{"compound": "BaMgF4 (010) with a CdGeAs2 (110) overlayer", "method": "r2SCAN+rVV10", "work of separation [J/m²]": 0.45, "shortest distance across [Å]": 2.44, "interface dipole [eV]": 0.51}
{"compound": "ZnTe (110) with a Cu2ZnSiS4 (010) overlayer", "method": "r2SCAN+rVV10", "work of separation [J/m²]": 0.51, "shortest distance across [Å]": 2.52, "interface dipole [eV]": -0.02}
{"compound": "Cu2O (111) with an AlInN2 (100) [wurtzite (11-20)] overlayer", "method": "r2SCAN+rVV10", "work of separation [J/m²]": 2.01, "shortest distance across [Å]": 1.77, "interface dipole [eV]": 0.59}
{"compound": "F-43m BN(110) on Pnnm In4Te3(010)", "method": "r2SCAN+rVV10", "work of separation [J/m²]": 0.21, "shortest distance across [Å]": 2.89, "interface dipole [eV]": 0.11}